Computed values

crystal & space group & functional & density of states within about 0.4 eV of the Fermi energy [states/eV per atom] & maximum spin magnetic moment on a single atom [μB] \\
\hline
Ti2CrRh2CoAl2 & P-4m2 & mBEEF & 0.556 & 2.538 \\